formula & space group & theory & result & expt. \\
\hline
HfMnNi6 & P63/mmc, no. 194 & r2SCAN & hafnium 5d occupation number per atom 3.4; occupied Hf 5d band centre relative to E_F -3.19 eV; manganese 3d occupation number per atom 5.6; occupied Mn 3d band centre relative to E_F -2.77 eV; nickel 3d occupation number per atom 8.8; occupied Ni 3d band centre relative to E_F -2.05 eV & - \\
ScAgPo2 & P-3m1, no. 164 & r²SCAN + spin-orbit coupling & band gap E_g including spin-orbit coupling (r2SCAN) 0.00 eV & - \\
TbIr2B2 & Fddd, no. 70 & r2SCAN & Im ε_inter at ħω = 3 eV 13; Im ε_inter at ħω = 5 eV 8.2 & - \\
KAlSi3O8 & P-1, no. 2 & r2SCAN & E_above_hull 0.0 meV/atom; energy of cohesion 6.21 eV per atom; theoretical density 2.54 g/cc & cohesive energy 5.8108 eV per atom (microcline, 298 K, thermochemical), density 2.57 g/cm³ (triclinic (amazonstone)) \\
Li3Cr2(CO3)2(PO4)2 & P1, no. 1 & HSE06 & calculated E_g^dir 0.95 eV & - \\
Ca2Al2Sn2O9 & Pbcn, no. 60 & r²SCAN shifted to the HSE06 gap & direct absorption onset at α = 1 μm⁻¹ 5.13 eV; calculated absorption threshold measured from the band-gap energy 0.30 eV; direct absorption onset at α = 10 μm⁻¹ 5.76 eV; absorption coefficient at 589 nm from direct transitions 0.00 per μm; ideal solar cell efficiency for a 0.5 μm thick absorber with direct absorption only 0.0 % & - \\
HPC-bismuth oxide & - & r2SCAN & average Bi Bader charge 1.88 e; average O Bader charge -1.25 e & - \\
CuAl & Pmma & r2SCAN & average Bader volume of Cu 16.8 Å^3; average Bader volume of Al 9.2 Å^3 & - \\
CuV2O6 & C2/c & r2SCAN & V/N 13.0 Å³/atom & - \\
TiAl12 & Im-3 & r2SCAN & average Bader volume of Ti 11.7 Å^3; average Bader volume of Al 17.3 Å^3 & - \\
Sr2IBr3 & R-3m & r²SCAN+rVV10 & effective mass of electrons in the (001) plane 0.61 mₑ; conduction-band effective mass along c 0.48 mₑ & - \\
Ag2Mn3Cl8 & R-3m, no. 166 & r²SCAN+U & d_NN(Mn–Cl) 2.55 Å; d_NN(Ag–Cl) 2.75 Å & - \\
La3YBi5 & P63/mcm & r²SCAN+rVV10 & zz component of the La electric-field-gradient tensor in its principal axis system -3.02 ×10²¹ V/m²; η of the EFG at La 0.69; magnitude of e²qQ/h at the La site 15.1 MHz; highest pure quadrupole resonance frequency of lanthanum 3.06 MHz; zz component of the Y electric-field-gradient tensor in its principal axis system 0.18 ×10²¹ V/m²; η of the EFG at Y 0.00 & - \\
SrHfZrIr2 & I-4m2, no. 119 & r2SCAN & distance between nearest iridium atoms 2.65 Å; d_NN(Hf–Ir) 2.70 Å; d_NN(Zr–Ir) 2.70 Å; d_NN(Sr–Ir) 3.46 Å & - \\
BaCr(PO4)2 & C2/m & r²SCAN+U & oxygen 2p occupation number per atom 5.0; centroid of the occupied O 2p PDOS (E_VBM = 0) -3.19 eV & - \\
ilmenite-type LiAsO3 & R-3 & r2SCAN & shear modulus μ 53.3 GPa; Young's modulus E 137 GPa; Poisson coefficient 0.28; theoretical density 4.54 g/cc; bulk modulus under hydrostatic loading 88.5 GPa; A_U 5.8 & LiAsO3 (C2/c): density 3.66 g/cm³ (single crystal, pycnometry) \\
KPSeS2 & Immm, no. 71 & r²SCAN+rVV10 & density of states effective mass for electrons 1.7 mₑ; effective density of states in the conduction band at 300 K 5.8e+19 per cm³; spacing of the two lowest CBs 0.60 eV; hole effective mass 1.1 mₑ; m*_DOS,h 2.9 mₑ; effective density of states in the valence band at 300 K 1.2e+20 per cm³ & - \\
Er2CoAl3 & P63/mmc, no. 194 & r2SCAN & Er 5d PDOS at E_F (states/eV/Er atom) 0.64; Co 3d PDOS at E_F (states/eV/Co atom) 0.58; Al 3p PDOS at E_F (states/eV/Al atom) 0.19 & - \\
Ni3Cu2Al & P-3m1, no. 164 & r2SCAN & d_NN(Ni–Al) 2.45 Å; distance between nearest copper atoms 2.50 Å & - \\
calcium thioaluminate & Cccm, no. 66 & r²SCAN shifted to the HSE06 gap & direct absorption onset at α = 1 μm⁻¹ 5.39 eV; calculated absorption threshold measured from the band-gap energy 0.55 eV; direct absorption onset at α = 10 μm⁻¹ 5.75 eV; absorption coefficient at 589 nm from direct transitions 0.00 per μm; ideal solar cell efficiency for a 0.5 μm thick absorber with direct absorption only 0.0 % & - \\
Sr2Ir4AlGe3 & P-4m2, no. 115 & r2SCAN & iridium 5d occupation number per atom 8.3; occupied Ir 5d band centre relative to E_F -2.90 eV; aluminum 3p occupation number per atom 2.0; occupied Al 3p band centre relative to E_F -3.89 eV; germanium 4s occupation number per atom 1.5; occupied Ge 4s band centre relative to E_F -9.47 eV & - \\
Na4AuTl & Fmmm & r2SCAN & real part of the dielectric function at 633 nm -14; ε″(633 nm) 16 & - \\
Fr4TcO5 & I4, no. 79 & r2SCAN & V/N 24.9 Å³/atom & - \\
KYC8O8 & P4/mcc & r2SCAN & average Bader volume of K 19.8 Å^3; average Bader volume of Y 12.3 Å^3; average Bader volume of C 7.3 Å^3; average Bader volume of O 15.8 Å^3 & - \\